First-principles data

Task: estimate the HSE06 ΔSCF on r2SCAN+rVV10 geometries result for an S atom (in F3S, which has no bond to the surface; bonded to 3 F) of reacted SF6 (split into F3S (with no bond to the surface), 2 × F (on In) and F (on P)) on clean (110)-oriented InP surface (coverage = 0.68/nm2) (remark: not checked against measurements; other products may be lower; less sure, as electrons probably drifted into a level that the hole pulls down; a charge-transfer final state, so the main line may lie higher).
Answer: ΔBE(S 2p3/2) vs. gas-phase SF6 (reference S bonded to 6 F) -5.15 eV

Q: What does HSE06 ΔSCF on r2SCAN+rVV10 geometries give for an S atom (bonded to C, and to Hf of the surface) of intact adsorbed COS on hydroxylated m-HfO2(-111) with terminal and bridging OH coverages of 2.3 and 2.3 nm⁻² (coverage = 0.76/nm2) (remark: not checked against measurements; at best metastable, as a reacted form is lower)?
A: The chemical shift ΔE_b of the sulfur 2p3/2 binding energy relative to sulfur bonded to carbon in COS vapour is -3.42 eV.

Task: estimate the r2SCAN ΔSCF on r2SCAN+rVV10 geometries result for an S atom (bonded to H and C, and to Ti of the surface) of intact adsorbed MeSH on (001)-oriented anatase TiO2 after surface hydroxylation (4.7 × 10¹⁴ terminal OH groups/cm²) (coverage = 0.78/nm2) (remark: not checked against measurements; the real surface's full reconstruction is left out).
Answer: core-level S 2p3/2 binding-energy shift (relative to S bonded to H and C in gaseous MeSH) -0.23 eV, initial-state part of the S 2p3/2 shift (relative to S bonded to H and C in gaseous MeSH) 1.54 eV and final-state (screening) part of the S 2p3/2 shift (relative to S bonded to H and C in gaseous MeSH) -1.77 eV

Task: estimate the HSE06 ΔSCF on r2SCAN+rVV10 geometries result for an S atom (in C2H5S; bonded to C, and to 2 Y of the surface) of reacted EtSH (split into C2H5S (on Y) and H (on O)) on bixbyite-phase Y2O3(111) after hydroxylation, with 3.1 OH/nm² in bridging positions (coverage = 0.52/nm2) (remark: not checked against measurements; other products may be lower).
Answer: S 2p3/2 binding energy minus that of S attached to H and C in gaseous CH3CH2SH -3.89 eV

Task: estimate the r2SCAN ΔSCF on r2SCAN+rVV10 geometries result for an S atom (bonded to 2 H, and to Zr of the surface; donating an H bond to O) of intact adsorbed H2S on surface-hydroxylated m-ZrO2(-111) (4.5 OH_br/nm²) (coverage = 0.75/nm2) (remark: not checked against measurements; at best metastable, as a reacted form is lower).
Answer: ΔBE(S 2p3/2) vs. gas-phase H2S (reference S bonded to 2 H) -1.51 eV, S 2p3/2 CLS in the initial-state approximation, relative to S bonded to 2 H in an isolated H2S molecule 0.34 eV and final-state term of ΔBE(S 2p3/2) vs. gas-phase H2S (reference S bonded to 2 H) -1.85 eV

Task: estimate the r2SCAN ΔSCF on r2SCAN+rVV10 geometries result for an S atom (in F3S, which has no bond to the surface; bonded to 3 F) of reacted SF6 (split into F3S (with no bond to the surface) and 3 × F (on Cu)) on bare Cu(100) (coverage 0.99 per nm²) (remark: not checked against measurements; other products may be lower; a charge-transfer final state, so the main line may lie higher).
Answer: E_B(S 2p3/2) + Φ(adsorbate-free surface) − E_B(S 2p3/2 of S bonded to 6 F in gas-phase SF6) -6.85 eV and final-state (FS) term of the S 2p3/2 CLS (ref. S bound to 6 F in SF6 gas, adsorbate-free surface WF added) -3.88 eV

Task: estimate the r2SCAN ΔSCF on r2SCAN+rVV10 geometries result for an S atom (in ClHSSb; bonded to H and Sb; accepting an H bond from O) of the adsorbed product of the step O-SbCl2* + H2S → O-SbCl(SH)* + HCl (earlier: SbCl3 binds at O-H and loses Cl as HCl) on SiO2(101) (α-cristobalite, single SiOH: 4.9 nm⁻²) (coverage = 0.61/nm2) (remark: not checked against measurements; the product may have lower forms; less sure, as electrons probably drifted into a level that the hole pulls down).
Answer: ΔBE(S 2p3/2) vs. gas-phase H2S (reference S bonded to 2 H) -1.62 eV and final-state term of ΔBE(S 2p3/2) vs. gas-phase H2S (reference S bonded to 2 H) -2.01 eV